Simulation summary

formula	system	theory	remark	effective coordination number of Gd	largest displacement of Gd from its ideal site [Å]	largest displacement of O from its ideal site [Å]	largest displacement of F from its ideal site [Å]
anatase cell of 16 TiO₂ units in which gadolinium replaces 1 of the titanium atoms and fluorine replaces 1 of the oxygen atoms	lowest arrangement found, stress-free, space group Pm	r2SCAN+rVV10	not checked against measurements; functionals give different space groups	5.8	0.03	0.41	0.67